Simulation summary

hexagonal WTiAs (space group P6̄2m, No. 189) | r2SCAN meta-GGA | ΔEf -0.5 eV/atom